Computed values

[r²SCAN] Mo₃SeS₃ (space group #148): atomic volume = 19 Å³/atom
[r²SCAN] scheelite-type BaWO4 (space group I41/a): atomic volume = 17 Å³/atom
[r²SCAN] intermetallic La₃Zn (space group #221): atomic volume = 30 Å³/atom
[r²SCAN] zirconium vanadium tin carbide Zr₃V₂Sn₃C (space group #193): atomic volume = 18 Å³/atom